Relaxed structures from a DFT study of Sb on As's site at the As core of the perfect 60° dislocation in GaAs (F-43m)

They can include metastable forms and reference structures, such as a clean host or a free molecule. Learned potentials proposed many of the starting structures, and made any amorphous part.

The defect in the dipole's cell (As287Ga288Sb), relaxed in r2SCAN:
576
Lattice="18.9511 -19.7375 -0.8986 22.6495 19.7375 0.508 0 0 16.0337" pbc="T T T"
As 24.827 -0.433 -0.231
As 23.019 -3.709 0.011
Ga 18.344 -2.879 -0.002
Ga 25.324 -2.87 0.013
Ga 23.184 -6.172 0.14
As 16.109 -3.755 0.088
As 20.644 -16.861 0.211
Ga 23.024 -16.027 0.207
As 23.191 -13.56 0.236
Ga 25.556 -12.767 0.25
As 25.609 -10.276 0.229
Ga 20.93 -9.453 0.222
As 20.878 -6.992 0.163
As 27.959 -6.921 0.204
Ga 16.273 -6.196 0.225
As 30.337 -3.434 0.187
Ga 16.124 -16.035 0.269
As 16.278 -13.581 0.328
Ga 18.582 -12.741 0.266
As 18.626 -10.285 0.268
Ga 27.955 -9.441 0.268
Ga 30.3 -5.991 0.27
Ga 14.073 -9.481 0.387
As 14.016 -7.06 0.392
Ga 11.663 -3.088 0.448
As 11.787 -10.286 0.513
Ga 32.874 -2.737 0.494
Sb 11.153 -0.543 0.469
Ga 9.467 -6.374 0.624
As 7.155 -7.055 0.727
As 9.461 -3.993 0.746
As 40.418 -0.436 0.666
As 33.499 -0.316 0.739
Ga 35.91 0.447 0.695
As 36.461 2.869 0.839
Ga 5.154 -2.864 0.88
Ga 32.14 3.973 1.008
Ga 34.447 7.046 0.962
As 5.657 -0.444 1.087
Ga 8.062 0.332 1.078
Ga 1.188 0.442 1.05
As 8.817 2.736 1.135
As 29.904 3.114 1.143
As 32.133 6.361 1.061
As 11.319 6 1.244
Ga 27.563 7.075 1.24
Ga 29.812 10.277 1.165
Ga 11.367 3.442 1.254
Ga 13.654 6.927 1.323
As 13.658 9.448 1.273
As 27.521 9.494 1.258
Ga 16.003 10.274 1.347
Ga 25.326 13.586 1.342
Ga 25.447 3.743 1.411
As 18.41 6.157 1.405
As 25.315 6.188 1.352
Ga 20.715 6.985 1.402
As 20.67 9.446 1.375
Ga 22.974 10.281 1.351
As 23.023 12.737 1.381
As 16.062 12.762 1.353
Ga 18.423 13.558 1.397
As 25.489 16.037 1.423
As 14.48 -0.534 1.545
As 16.263 2.84 1.458
As 23.214 2.86 1.502
Ga 18.563 3.691 1.489
As 18.617 16.022 1.459
Ga 20.991 16.864 1.467
As 21.37 -0.441 1.749
Ga 16.703 0.392 1.677
Ga 23.625 0.422 1.73
As 28.276 -0.356 1.77
As 19.525 -3.717 2.025
Ga 21.8 -2.882 1.985
As 26.606 -3.657 2.061
Ga 14.943 -2.926 2.073
Ga 28.95 -2.77 2.12
Ga 30.269 0.907 2.064
Ga 19.537 -16.023 2.224
Ga 22.042 -12.735 2.24
As 22.095 -10.269 2.228
Ga 24.425 -9.454 2.223
As 17.425 -7.014 2.229
As 24.391 -6.978 2.16
Ga 19.703 -6.172 2.159
Ga 26.718 -6.137 2.184
As 17.2 -16.883 2.26
As 19.711 -13.564 2.263
Ga 15.184 -12.729 2.347
As 29.12 -10.319 2.291
Ga 17.487 -9.46 2.277
As 31.476 -6.886 2.306
As 15.202 -10.295 2.377
Ga 12.883 -6.285 2.426
As 12.773 -3.878 2.429
Ga 10.641 -9.519 2.541
Ga 33.852 -6.121 2.453
As 34.012 -3.636 2.505
As 10.616 -7.121 2.6
Ga 36.447 -2.861 2.57
As 36.964 -0.43 2.688
Ga 39.346 0.422 2.679
Ga 6.071 -6.211 2.756
Ga 8.454 -3.102 2.796
Ga 32.569 0.733 2.787
As 6.151 -3.78 2.857
Ga 35.464 3.791 2.863
As 35.542 6.213 2.945
As 33.173 3.088 2.981
As 9.02 -0.729 3.105
As 2.248 -0.415 3.054
Ga 4.62 0.439 3.091
As 5.201 2.862 3.109
Ga 7.652 3.619 3.134
Ga 30.998 7.118 3.089
As 30.966 9.518 3.147
Ga 28.763 3.907 3.165
As 7.762 6.111 3.16
As 28.72 6.314 3.227
Ga 10.142 6.888 3.228
As 12.67 2.704 3.302
As 24.113 9.456 3.348
Ga 12.488 10.32 3.256
Ga 26.393 10.306 3.279
As 26.422 12.741 3.329
Ga 13.143 0.233 3.416
As 26.6 2.915 3.421
Ga 14.992 3.636 3.417
As 14.88 6.123 3.35
As 21.885 6.161 3.411
Ga 17.208 6.967 3.395
Ga 24.163 7.008 3.361
As 17.18 9.444 3.36
Ga 19.508 10.264 3.379
As 19.569 12.729 3.398
Ga 21.897 13.564 3.396
Ga 24.423 16.888 3.444
As 19.771 2.858 3.518
Ga 22.044 3.705 3.491
As 22.089 16.022 3.462
As 17.916 -0.446 3.725
Ga 20.171 0.412 3.715
Ga 27.046 0.499 3.722
As 24.827 -0.433 3.778
As 23.019 -3.709 4.02
Ga 18.344 -2.882 4.009
Ga 25.324 -2.87 4.021
Ga 23.184 -6.172 4.148
As 16.107 -3.754 4.097
As 20.643 -16.86 4.22
Ga 23.024 -16.025 4.217
As 23.191 -13.558 4.244
As 25.609 -10.276 4.237
Ga 20.93 -9.453 4.23
As 20.877 -6.992 4.171
As 27.959 -6.921 4.213
Ga 16.273 -6.195 4.234
As 30.337 -3.435 4.196
Ga 16.124 -16.035 4.278
As 16.278 -13.581 4.337
Ga 25.556 -12.767 4.258
Ga 18.582 -12.741 4.275
As 18.626 -10.285 4.276
Ga 27.955 -9.441 4.276
Ga 30.3 -5.992 4.279
Ga 14.075 -9.488 4.401
As 14.021 -7.069 4.412
Ga 11.642 -3.02 4.433
As 11.128 -0.645 4.395
As 11.788 -10.287 4.522
Ga 32.874 -2.737 4.502
Ga 9.476 -6.371 4.633
As 7.162 -7.049 4.736
As 40.415 -0.436 4.676
As 33.498 -0.316 4.747
Ga 35.908 0.448 4.703
As 9.468 -3.989 4.758
As 36.461 2.87 4.847
Ga 5.165 -2.858 4.887
Ga 32.14 3.972 5.017
Ga 34.447 7.045 4.971
As 5.697 -0.44 5.086
Ga 8.123 0.332 5.093
Ga 1.183 0.443 5.063
As 8.82 2.742 5.146
As 32.133 6.36 5.07
As 29.904 3.114 5.152
Ga 27.564 7.077 5.249
Ga 29.815 10.281 5.174
Ga 11.358 3.449 5.268
As 11.316 6.001 5.254
Ga 13.652 6.921 5.331
As 13.657 9.444 5.281
As 27.523 9.497 5.266
Ga 25.448 3.744 5.419
As 18.406 6.151 5.413
As 25.316 6.189 5.361
Ga 20.712 6.982 5.41
As 20.669 9.444 5.383
Ga 16.001 10.271 5.355
Ga 22.973 10.281 5.359
As 23.025 12.738 5.389
As 16.062 12.76 5.362
Ga 18.421 13.557 5.405
Ga 25.329 13.588 5.35
As 25.498 16.04 5.431
As 14.444 -0.549 5.546
As 16.254 2.833 5.466
As 23.215 2.861 5.51
Ga 18.557 3.685 5.496
As 18.615 16.021 5.468
Ga 20.989 16.864 5.477
Ga 16.674 0.383 5.671
Ga 23.627 0.422 5.74
As 21.373 -0.441 5.759
As 28.278 -0.357 5.778
As 19.526 -3.718 6.035
Ga 21.8 -2.883 5.995
As 26.607 -3.657 6.069
Ga 14.934 -2.932 6.082
Ga 28.95 -2.77 6.128
Ga 30.27 0.907 6.073
Ga 19.536 -16.021 6.232
Ga 22.041 -12.734 6.249
As 22.095 -10.268 6.237
Ga 24.425 -9.454 6.231
As 17.425 -7.014 6.239
As 24.392 -6.978 6.168
Ga 19.703 -6.172 6.169
Ga 26.718 -6.137 6.192
As 17.199 -16.883 6.269
As 19.711 -13.563 6.271
As 29.119 -10.319 6.299
Ga 17.487 -9.46 6.286
As 31.475 -6.887 6.314
Ga 15.185 -12.731 6.358
As 15.204 -10.298 6.39
Ga 12.872 -6.264 6.426
As 12.75 -3.851 6.416
Ga 10.642 -9.52 6.55
Ga 33.852 -6.122 6.461
As 34.011 -3.636 6.513
As 10.615 -7.122 6.61
Ga 36.446 -2.862 6.578
As 36.961 -0.431 6.696
Ga 39.341 0.423 6.687
Ga 6.074 -6.207 6.764
Ga 8.458 -3.096 6.806
Ga 32.57 0.734 6.796
As 6.155 -3.776 6.866
Ga 35.464 3.791 6.872
As 33.173 3.088 6.99
As 35.542 6.213 6.953
As 9.042 -0.729 7.113
As 2.261 -0.415 7.057
Ga 4.641 0.436 7.089
As 5.203 2.863 7.116
Ga 7.652 3.62 7.145
Ga 30.999 7.118 7.097
Ga 28.763 3.908 7.173
As 7.761 6.112 7.168
As 28.72 6.314 7.235
Ga 10.14 6.889 7.238
As 30.967 9.519 7.156
As 12.669 2.703 7.31
Ga 12.487 10.318 7.264
Ga 26.394 10.307 7.287
As 26.425 12.742 7.337
Ga 13.146 0.232 7.428
As 26.601 2.915 7.429
Ga 14.989 3.635 7.426
As 14.88 6.121 7.359
As 21.885 6.16 7.419
Ga 17.207 6.965 7.403
Ga 24.163 7.008 7.368
As 17.179 9.443 7.368
As 24.113 9.457 7.356
Ga 19.508 10.264 7.388
As 19.569 12.729 7.406
Ga 21.898 13.564 7.403
As 19.769 2.857 7.525
Ga 22.042 3.704 7.498
As 22.092 16.022 7.469
Ga 24.427 16.889 7.45
As 17.901 -0.447 7.723
Ga 20.161 0.41 7.717
Ga 27.049 0.499 7.73
As 24.832 -0.433 7.785
As 23.021 -3.71 8.028
Ga 18.338 -2.881 8.015
Ga 25.325 -2.87 8.03
As 16.102 -3.755 8.104
As 20.643 -16.86 8.227
Ga 23.024 -16.024 8.223
As 25.609 -10.274 8.246
Ga 20.931 -9.454 8.239
As 20.879 -6.993 8.18
As 27.959 -6.92 8.221
Ga 16.271 -6.195 8.242
Ga 23.185 -6.173 8.157
As 30.337 -3.434 8.204
Ga 16.124 -16.036 8.287
As 16.279 -13.583 8.346
As 23.191 -13.558 8.252
Ga 25.555 -12.765 8.266
Ga 18.582 -12.741 8.284
As 18.627 -10.286 8.285
Ga 27.954 -9.439 8.284
Ga 30.3 -5.991 8.287
Ga 14.071 -9.478 8.407
As 14.014 -7.055 8.413
Ga 11.645 -3.016 8.442
As 11.138 -0.64 8.403
As 11.787 -10.286 8.531
Ga 32.874 -2.737 8.51
Ga 9.475 -6.367 8.642
As 7.162 -7.048 8.744
As 40.415 -0.436 8.68
Ga 35.908 0.447 8.712
As 9.47 -3.985 8.768
As 33.498 -0.316 8.756
Ga 5.165 -2.856 8.896
As 36.461 2.869 8.856
Ga 32.14 3.973 9.026
Ga 34.447 7.046 8.98
As 5.701 -0.439 9.094
Ga 8.131 0.33 9.094
Ga 1.184 0.443 9.062
As 32.134 6.361 9.078
As 8.821 2.743 9.155
As 29.904 3.114 9.16
Ga 29.816 10.283 9.182
Ga 11.357 3.45 9.275
As 11.316 6.002 9.262
Ga 13.652 6.922 9.34
Ga 27.564 7.078 9.257
As 13.657 9.445 9.289
As 27.524 9.498 9.275
Ga 25.449 3.745 9.427
As 18.407 6.152 9.421
As 25.317 6.19 9.368
Ga 20.713 6.983 9.418
As 20.67 9.444 9.392
Ga 16.002 10.271 9.363
Ga 22.974 10.282 9.367
As 23.026 12.738 9.397
As 16.062 12.76 9.369
Ga 18.421 13.557 9.413
Ga 25.33 13.589 9.358
As 25.499 16.041 9.438
As 16.256 2.834 9.474
As 23.215 2.861 9.517
Ga 18.559 3.686 9.504
As 18.616 16.021 9.475
Ga 20.99 16.864 9.483
As 14.448 -0.545 9.553
Ga 16.678 0.386 9.68
Ga 23.628 0.422 9.744
As 21.375 -0.442 9.758
As 28.277 -0.356 9.788
As 19.525 -3.718 10.039
Ga 21.8 -2.883 10.001
As 26.607 -3.657 10.079
Ga 14.933 -2.929 10.09
Ga 28.951 -2.77 10.137
Ga 30.27 0.908 10.082
Ga 19.537 -16.023 10.24
As 22.096 -10.269 10.246
Ga 24.426 -9.454 10.24
As 17.426 -7.015 10.245
As 24.392 -6.978 10.177
Ga 19.703 -6.172 10.175
Ga 26.718 -6.137 10.201
As 17.2 -16.884 10.277
As 19.712 -13.564 10.28
Ga 22.042 -12.735 10.258
As 29.119 -10.316 10.307
Ga 17.487 -9.46 10.294
As 31.476 -6.885 10.322
Ga 15.184 -12.729 10.364
As 15.203 -10.295 10.393
Ga 12.871 -6.259 10.435
As 12.748 -3.845 10.429
Ga 33.853 -6.12 10.469
As 34.012 -3.636 10.521
Ga 10.641 -9.517 10.559
As 10.614 -7.119 10.62
Ga 36.447 -2.861 10.586
As 36.964 -0.43 10.704
Ga 39.346 0.422 10.695
Ga 6.074 -6.205 10.773
Ga 8.46 -3.09 10.814
Ga 32.569 0.734 10.804
As 6.157 -3.774 10.874
Ga 35.464 3.791 10.88
As 33.173 3.088 10.998
As 35.542 6.213 10.962
As 9.046 -0.723 11.121
As 2.251 -0.415 11.059
Ga 4.623 0.439 11.084
As 5.202 2.863 11.122
Ga 30.999 7.119 11.106
Ga 7.654 3.623 11.153
Ga 28.763 3.908 11.182
As 7.761 6.114 11.176
As 28.72 6.315 11.244
Ga 10.14 6.893 11.245
As 30.967 9.52 11.164
As 12.672 2.707 11.314
Ga 12.488 10.321 11.271
Ga 26.395 10.308 11.295
As 26.425 12.743 11.346
Ga 13.137 0.233 11.428
As 26.6 2.916 11.437
Ga 14.994 3.636 11.435
As 14.881 6.123 11.367
As 21.887 6.162 11.426
Ga 17.209 6.967 11.412
Ga 24.165 7.009 11.376
As 17.18 9.445 11.376
As 24.115 9.458 11.364
Ga 19.509 10.264 11.396
As 19.569 12.73 11.414
Ga 21.898 13.564 11.411
As 19.774 2.859 11.532
Ga 22.046 3.706 11.506
As 22.09 16.022 11.477
Ga 24.424 16.888 11.456
As 17.924 -0.446 11.721
Ga 20.178 0.412 11.72
Ga 27.047 0.5 11.739
As 24.828 -0.432 11.794
As 23.02 -3.709 12.036
Ga 18.342 -2.881 12.021
Ga 25.324 -2.869 12.038
As 16.106 -3.755 12.111
As 20.644 -16.861 12.235
Ga 23.025 -16.027 12.231
Ga 20.931 -9.453 12.248
As 20.878 -6.992 12.188
As 27.959 -6.92 12.23
Ga 16.273 -6.195 12.248
Ga 23.184 -6.172 12.165
As 30.337 -3.434 12.213
Ga 16.124 -16.035 12.295
As 23.192 -13.56 12.261
Ga 25.556 -12.767 12.276
Ga 18.582 -12.741 12.292
As 18.627 -10.286 12.293
As 25.609 -10.275 12.255
Ga 27.955 -9.44 12.293
Ga 30.3 -5.991 12.295
As 16.278 -13.581 12.353
Ga 14.073 -9.481 12.412
As 14.017 -7.06 12.416
As 11.135 -0.629 12.429
As 11.787 -10.286 12.539
Ga 11.639 -3.006 12.456
Ga 32.874 -2.737 12.519
Ga 9.474 -6.364 12.652
As 40.417 -0.437 12.69
Ga 35.909 0.447 12.72
As 7.162 -7.047 12.753
As 9.466 -3.981 12.779
As 33.499 -0.316 12.764
Ga 5.161 -2.859 12.902
As 36.461 2.869 12.864
Ga 32.14 3.973 13.034
Ga 34.447 7.046 12.988
As 5.672 -0.437 13.088
Ga 8.081 0.339 13.075
Ga 1.187 0.442 13.073
As 32.134 6.361 13.086
As 8.82 2.742 13.16
As 29.904 3.114 13.168
Ga 29.816 10.283 13.191
Ga 11.366 3.46 13.278
As 11.317 6.009 13.269
Ga 13.656 6.929 13.346
Ga 27.564 7.078 13.265
As 13.658 9.449 13.296
As 27.524 9.497 13.283
Ga 25.448 3.745 13.436
As 18.411 6.157 13.429
As 25.316 6.19 13.377
Ga 20.716 6.985 13.425
As 20.671 9.446 13.4
Ga 16.003 10.275 13.371
Ga 22.975 10.282 13.375
As 23.025 12.739 13.405
As 16.062 12.763 13.378
Ga 18.423 13.558 13.421
Ga 25.328 13.589 13.366
As 25.495 16.04 13.445
As 14.498 -0.548 13.521
As 16.266 2.838 13.481
As 23.215 2.861 13.526
Ga 18.565 3.691 13.511
As 18.616 16.022 13.483
Ga 20.99 16.864 13.491
Ga 16.714 0.39 13.675
As 21.371 -0.44 13.771
As 28.276 -0.356 13.796
Ga 23.626 0.422 13.755
As 19.525 -3.717 14.049
Ga 21.8 -2.881 14.009
As 26.606 -3.656 14.087
Ga 14.942 -2.931 14.101
Ga 28.95 -2.77 14.145
Ga 30.269 0.907 14.091
Ga 19.537 -16.023 14.248
Ga 24.425 -9.454 14.249
As 24.391 -6.977 14.185
Ga 19.703 -6.171 14.184
Ga 26.718 -6.137 14.21
As 17.2 -16.883 14.285
As 19.712 -13.565 14.288
Ga 22.042 -12.735 14.266
As 22.096 -10.269 14.254
As 29.12 -10.318 14.316
Ga 17.487 -9.46 14.302
As 17.425 -7.014 14.254
As 31.476 -6.886 14.331
Ga 15.184 -12.729 14.372
As 15.203 -10.295 14.402
Ga 12.876 -6.267 14.437
As 12.757 -3.854 14.429
Ga 33.853 -6.121 14.478
As 34.012 -3.636 14.53
Ga 10.641 -9.518 14.566
As 10.616 -7.119 14.627
Ga 36.448 -2.861 14.595
As 36.965 -0.431 14.713
Ga 39.346 0.422 14.704
Ga 6.066 -6.213 14.781
Ga 8.439 -3.096 14.822
Ga 32.57 0.733 14.813
As 6.141 -3.785 14.884
Ga 35.464 3.791 14.888
As 33.173 3.088 15.006
As 35.542 6.213 14.97
As 8.931 -0.717 15.1
As 2.255 -0.415 15.072
Ga 4.63 0.437 15.101
As 5.202 2.861 15.132
Ga 30.999 7.119 15.114
Ga 7.652 3.618 15.16
Ga 28.763 3.908 15.19
As 7.762 6.111 15.185
As 30.967 9.519 15.172
As 12.711 2.755 15.313
As 28.72 6.314 15.252
Ga 10.141 6.89 15.256
Ga 12.488 10.32 15.281
Ga 26.392 10.304 15.303
Ga 13.279 0.306 15.395
As 26.6 2.915 15.446
Ga 15.021 3.673 15.441
As 14.895 6.15 15.375
As 21.885 6.161 15.435
Ga 17.22 6.983 15.42
Ga 24.163 7.007 15.385
As 17.186 9.456 15.384
As 24.112 9.456 15.372
Ga 19.514 10.271 15.404
As 19.572 12.734 15.423
As 26.418 12.738 15.354
Ga 21.9 13.566 15.42
As 19.771 2.859 15.543
Ga 22.044 3.705 15.515
As 22.091 16.024 15.486
Ga 24.425 16.889 15.466
As 17.91 -0.444 15.743
Ga 20.168 0.412 15.735
Ga 27.046 0.499 15.747
